Computed values

We ran PBE+D3(BJ) on a neutral native Mo interstitial (Mo_i) in MoSSe (space group P-3m1) (24-atom cell, from the pure elements) (remark: doubtful: the cell isn't fully relaxed) and found that its defect formation energy is 1.59 eV.